First-principles data

IrCoAl2, film, in (110) orientation,, about 10 Å thick, with Ge for the outermost Al | PBEsol | E_vac − EF: 4.9 eV
CsSmS2(11-20) surface (R-3m, no. 166), 6.2 Å film | PBEsol | surface energy σ: 0.6 J m⁻²
CsLuTe2 (R-3m, no. 166) | PBEsol | mean atomic volume: 37 A^3/atom
Cu6InSi (Pmm2, no. 25), neutral vacant In site (VIn), 32-atom cell | HISS | D(E) averaged from about 0.4 eV below to about 0.4 eV above EF: 0.226 states/eV per atom
Zr3S2Se3Te, two-dimensional structure | HSE12 | theoretical width of the largest electronic gap close to EF: 0.902 eV | theoretical energy gap between occupied and unoccupied states: 0.902 eV
monoclinic gallium telluride (C2/m, no. 12), Sn substituting for Te (SnTe) (site 3 of 3), 1 in 18 | r²SCAN+D3(BJ) (remark: doubtful) | substitutional energy: 2.4 eV
NbCu2Zn3(110) surface (P4/mmm, no. 123), 6.0 Å film | GAM | theoretical VBM–CBM gap: 0.0 eV
WSnTe4 (P1, no. 1) | rVV10 | lattice parameter along the a axis: 3.757 angstrom | unit-cell edge length b: 6.939 angstrom | c: 7.462 angstrom | mass density: 7.372 g/cc | average distance from each atom to its closest neighbor: 2.821 angstrom | mean Te NN distance: 2.779 angstrom